| Crystal | Space group | System | Method | Remark | Result |
|---|---|---|---|---|---|
| Al$_{5}$GaSrBa$_{4}$ | P$\bar{6}$m2, no. 187 | In-for-Ga substitution (In$_{\mathrm{Ga}}$), 1/4 substitution | LDA | - | density of states within about 0.4 eV of the Fermi energy 0.665 states/eV per atom |
| InZnCoZr | F$\bar{4}$3m, no. 216 | neutral interstitial C (C$_{\mathrm{i}}$), cell size N$_{atoms}$ = 32 | SOGGA | - | density of states within about 0.4 eV of the Fermi energy 0.477 states/eV per atom; spin polarisation of the electronic states near the Fermi level -4.19 %; total spin magnetic moment of the cell 0.358 Bohr magnetons; largest atomic spin magnetic moment 0.449 Bohr magnetons |
| VPt8 | I4/mmm | Ge substituting for Pt (next to 10 Pt and 2 V), 1 in 24 | HISS | - | density of states within about 0.4 eV of the Fermi energy 0.642 states/eV per atom |
| MgYAg6 | C2/m | - | LDA | - | density of states within about 0.4 eV of the Fermi energy 0.387 states/eV per atom |
| HfPo | P63/mmc | (11-20) surface, 5.6 Å film | PBEsol | - | density of states within about 0.4 eV of the Fermi energy 0.727 states/eV per atom |
| PdCoRh$_{2}$Sc$_{4}$ | R$\bar{3}$m, no. 166 | neutral interstitial B (B$_{\mathrm{i}}$), cell size N$_{atoms}$ = 32 | PBEsol | - | density of states within about 0.4 eV of the Fermi energy 0.610 states/eV per atom |
| GaTi$_{2}$N MAX phase | - | Pb-for-Ti substitution (Pb$_{\mathrm{Ti}}$), doped with 25% lead | AM05 | - | density of states within about 0.4 eV of the Fermi energy 0.463 states/eV per atom |
| Pt$_{3}$TaS$_{4}$Se$_{4}$ | P3m1, no. 156 | neutral vacant Pt site (Va$_{\mathrm{Pt}}$) (site 1 of 3), cell size N$_{atoms}$ = 36 | rVV10 | - | density of states within about 0.4 eV of the Fermi energy 0.480 states/eV per atom |
| In$_{3}$Sr$_{5}$ | Fmmm, no. 69 | La-for-Sr substitution (La$_{\mathrm{Sr}}$) (8-fold site), 1/20 substitution | r2SCAN | - | density of states within about 0.4 eV of the Fermi energy 0.985 states/eV per atom |
| CrSnO2 | P63/mmc | Cu substituting for Cr, 1 in 8 | vdW-DF2 | doubtful: the run may have ended in a false, metastable or unconverged electronic or spin state | density of states within about 0.4 eV of the Fermi energy 0.278 states/eV per atom; spin polarisation of the electronic states near the Fermi level 48.26 %; total spin magnetic moment of the cell 19.83 Bohr magnetons |
| Fe$_{5}$Gd | P6/mmm, no. 191 | neutral vacant Fe site (Va$_{\mathrm{Fe}}$) (6-fold site), cell size N$_{atoms}$ = 36 | HSEsol | - | density of states within about 0.4 eV of the Fermi energy 0.480 states/eV per atom; spin polarisation of the electronic states near the Fermi level -52.18 %; total spin magnetic moment of the cell 30.65 Bohr magnetons; largest atomic spin magnetic moment 7.552 Bohr magnetons |
| Ga$_{2}$Zn$_{7}$Sc$_{3}$ | C2/m, no. 12 | Cd-for-Ga substitution (Cd$_{\mathrm{Ga}}$), 1/6 substitution | LDA | - | density of states within about 0.4 eV of the Fermi energy 0.633 states/eV per atom |